Simulation summary

compound & functional & remark & result \\
\hline
Cu(111) [Fm$\bar{3}$m]/CaSb$_{2}$O$_{6}$(11$\bar{2}$0) [P$\bar{3}$1m] interface & r2SCAN+rVV10 & this method failed a lab check: work of separation & interface separation energy 1.91 J/m2 \\
Ta$_{2}$O$_{5}$(110) [C2/c]/CaMg$_{2}$N$_{2}$(10$\bar{1}$1) [P$\bar{3}$m1] interface & r2SCAN+rVV10 & - & interface separation energy 2.05 J/m2; shortest interatomic distance across the interface 1.85 angstrom; interfacial dipole energy 0.887 eV \\
SiO$_{2}$(100) [P4$_{3}$2$_{1}$2]/InP(111)A [F$\bar{4}$3m] interface, lattice match 2 & r2SCAN+rVV10 with HSE06 band edges & - & VBO (SiO$_{2}$ relative to InP) -3.10 eV; CBO (SiO$_{2}$ relative to InP) 3.11 eV \\
Hg$_{0.6875}$Mg$_{0.3125}$Se$_{0.6875}$Te$_{0.3125}$/Hg$_{0.125}$Zn$_{0.1875}$Mg$_{0.6875}$Te interface (substrate: CdS$_{0.3125}$Te$_{0.6875}$(001)) & HSE06+SOC & - & CBO (Hg$_{0.125}$Zn$_{0.1875}$Mg$_{0.6875}$Te relative to Hg$_{0.6875}$Mg$_{0.3125}$Se$_{0.6875}$Te$_{0.3125}$) 1.57 eV; VBO (Hg$_{0.6875}$Mg$_{0.3125}$Se$_{0.6875}$Te$_{0.3125}$ relative to Hg$_{0.125}$Zn$_{0.1875}$Mg$_{0.6875}$Te) 0.176 eV; calculated E$_{g}$(Hg$_{0.6875}$Mg$_{0.3125}$Se$_{0.6875}$Te$_{0.3125}$) 0.465 eV; calculated E$_{g}$(Hg$_{0.125}$Zn$_{0.1875}$Mg$_{0.6875}$Te) 2.21 eV \\
chalcopyrite CdSiAs$_{2}$ & r²SCAN & - & shear modulus 35 GPa; Young modulus 89 GPa \\
Fm-3m LuN(100) on P42/mnm MgSb2O6(100) & r2SCAN+rVV10 with HSE06 band edges & - & VBO (LuN relative to MgSb$_{2}$O$_{6}$) 1.99 eV; CBO (LuN relative to MgSb$_{2}$O$_{6}$) -0.214 eV \\
P63/mmc NiAs(10-11) on I41/a BaWO4(001) & r2SCAN+rVV10 with HSE06 band edges & this method failed a lab check: a barrier's change between two metals on one substrate & electron Schottky barrier 1.82 eV; hole Schottky barrier 4.40 eV \\
C2221 Y3TaO7(010) on Immm LiC(011) & r2SCAN+rVV10 & - & interface separation energy 0.797 J/m2; shortest interatomic distance across the interface 1.77 angstrom; interfacial dipole energy 1.09 eV \\
YOBr/MoO$_{3}$ van der Waals heterostructure & HSE06 with r2SCAN's spin-orbit shift & - & calculated E$_{g}$(MoO$_{3}$) 3.04 eV; calculated E$_{g}$(YOBr) 5.89 eV \\
Cu$_{2}$O(110) [Pn$\bar{3}$m]/MgO(100) [Fm$\bar{3}$m] interface & r2SCAN+rVV10 & - & interface separation energy 0.930 J/m2; shortest interatomic distance across the interface 2.03 angstrom; interfacial dipole energy 0.733 eV \\
TiAl(110) [P4/mmm]/Cr(110) [Im$\bar{3}$m] interface & r2SCAN+rVV10 & - & interface separation energy 3.86 J/m2; shortest interatomic distance across the interface 2.60 angstrom; ΔΦ (TiAl relative to Cr) -0.618 eV \\
Fm-3m Pd(100) on Fm-3m BaO(100), fit 2 & r2SCAN+rVV10 & this method failed a lab check: work of separation & interface separation energy 1.22 J/m2 \\
Ta$_{3}$B$_{2}$(111) [P4/mbm]/Co$_{2}$AlSi$_{2}$(0001) [P$\bar{3}$m1] interface & r2SCAN+rVV10 & - & interface separation energy 4.12 J/m2; shortest interatomic distance across the interface 2.05 angstrom; ΔΦ (Ta$_{3}$B$_{2}$ relative to Co$_{2}$AlSi$_{2}$) -0.772 eV \\
a-SiO$_{2}$/a-HfO$_{2}$ (oxide layer: 75% Y + 25% La) & r²SCAN & a learned potential made the glass & threshold voltage shift -0.357 V; change in thickness on adding the layer 2.64 angstrom; ΔE per cation vs. crystalline oxide -0.188 eV \\
Pt$_{2}$Te$_{3}$(0001) [R$\bar{3}$m]/BeTe(110) [F$\bar{4}$3m] contact & r2SCAN+rVV10 with HSE06 band edges & this method failed a lab check: a barrier's change between two metals on one substrate & electron Schottky barrier 1.45 eV; hole Schottky barrier 0.935 eV \\
GeTe(11$\bar{2}$0) [R3m]/GeSb$_{2}$Te$_{4}$(0001) [R$\bar{3}$m] interface & r2SCAN+rVV10 & - & interface separation energy 0.313 J/m2; shortest interatomic distance across the interface 3.32 angstrom; interfacial dipole energy 0.0968 eV \\
Pmmn Cu3Al(001) on P63mc CdS(10-10) & r2SCAN+rVV10 with HSE06 band edges & this method failed a lab check: a barrier's change between two metals on one substrate & electron Schottky barrier 0.293 eV; hole Schottky barrier 1.90 eV \\
Fm-3m CoSi2(111) on I4/mmm Bi2O2Se(101) & r2SCAN+rVV10 & this method failed a lab check: work of separation & interface separation energy 0.941 J/m2 \\
K$_{2}$SiF$_{6}$(111) [Fm$\bar{3}$m]/4H SiC(11$\bar{2}$0) interface & r2SCAN+rVV10 with HSE06 band edges & - & VBO (K$_{2}$SiF$_{6}$ relative to SiC) -6.00 eV; CBO (K$_{2}$SiF$_{6}$ relative to SiC) 1.06 eV \\
YB$_{2}$(11$\bar{2}$0) [P6/mmm]/Ba$_{2}$Nb$_{5}$O$_{9}$(001) [P4/mmm] interface & r2SCAN+rVV10 & - & interface separation energy 1.78 J/m2; shortest interatomic distance across the interface 2.22 angstrom; ΔΦ (YB$_{2}$ relative to Ba$_{2}$Nb$_{5}$O$_{9}$) -0.0595 eV \\
P-4m2 AlGaAs2(112) [zincblende (110)] on P63/mmc WS2(0001) & r2SCAN+rVV10 with HSE06 band edges & - & VBO (AlGaAs$_{2}$ relative to WS$_{2}$) 0.0272 eV; CBO (AlGaAs$_{2}$ relative to WS$_{2}$) 0.273 eV \\
WSe2 on WS2 & r2SCAN+rVV10 with HSE06 band edges & this method failed a lab check: barrier for holes & VBO (WS$_{2}$ relative to WSe$_{2}$) -0.601 eV \\
YOBr/BiClTe van der Waals heterostructure & r2SCAN+rVV10 & - & areal binding energy 10.3 meV/Å²; interfacial distance 3.68 angstrom; interface dipole potential step -0.0716 eV \\
AlN(10$\bar{1}$0) [P6$_{3}$mc]/TiO$_{2}$(110) [P4$_{2}$/mnm] interface & r2SCAN+rVV10 & - & interface separation energy 1.28 J/m2; shortest interatomic distance across the interface 1.76 angstrom; interfacial dipole energy -0.239 eV \\